Simulation summary

Si(001)/SiO<sub>2</sub>/HfO<sub>2</sub> stack, added B atom (bonded to 1 O at 1.36 Å and 2 Si at 2.05 Å; 1.0 Å into the Si from the Si/SiO2 interface at the channel's upper face) at a Si dangling bond (backed by two Si and one O) with B in place of the Si (charge 0; 1.0 Å into the Si from the Si/SiO2 interface at the channel's upper face) in a stack / HSE06 ΔSCF (remark: atoms' shifts narrowly missed their lab check; one small model of the interface) / Si-VBM-referenced B 1s binding energy E<sub>b</sub> with single-line calibration to experiment 189.60 eV